{"compound": "Al6 Mo1 Ti4 W1", "space_group": "C2/m, #12", "system": "under uniaxial strain of +1.6% in the [010] direction", "method": "HSE06", "density of states within about 0.4 eV of the Fermi level [states/eV per atom]": 0.467, "energy relative to the unstrained cell [meV/atom]": 2.037, "uniaxial stress, positive in tension [GPa]": 2.731}
{"compound": "Hf1 Nb2 Se8 Ti1", "space_group": "C2/m, #12", "method": "optB88-vdW", "density of states within about 0.4 eV of the Fermi level [states/eV per atom]": 0.526, "energy of mixing from HfNbSe4 and TiNbSe4 in the P2/m structure [meV/atom]": 3.710}
{"compound": "Al1 Ga2 La3 Y3 Zn3", "space_group": "Imm2, #44", "method": "TM", "density of states within about 0.4 eV of the Fermi level [states/eV per atom]": 0.748}
{"compound": "C6 Ge5 Si3", "space_group": "Cm, #8", "method": "r2SCAN", "density of states within about 0.4 eV of the Fermi level [states/eV per atom]": 0.098}
{"compound": "Hf4NbWAl6", "space_group": "C2/m", "method": "r2SCAN", "density of states within about 0.4 eV of the Fermi level [states/eV per atom]": 0.542}
{"compound": "As3 Hf3 N2 P1 Zr3", "space_group": "Cm, #8", "method": "PBEsol", "density of states within about 0.4 eV of the Fermi level [states/eV per atom]": 0.164, "shear modulus (Hill average) [GPa]": 106.2, "Young's modulus (Hill average) [GPa]": 262.6, "highest zone-centre vibration of the computed cell [cm⁻¹]": 458.2, "energy of mixing from HfZrAsP and HfZrAsN in the R3m structure [meV/atom]": 48.49, "Poisson's ratio (Hill average)": 0.236}
{"compound": "Se4 Ta3 V3", "space_group": "Amm2, #38", "method": "r2SCAN+rVV10", "density of states within about 0.4 eV of the Fermi level [states/eV per atom]": 0.775, "highest zone-centre vibration of the computed cell [cm⁻¹]": 265.7, "energy of mixing from Ta3Se2 and V3Se2 in the I4/mmm structure [meV/atom]": 20.62}
{"compound": "Sc2TiZnN", "space_group": "P4/mmm", "method": "HSE06", "density of states within about 0.4 eV of the Fermi level [states/eV per atom]": 0.348}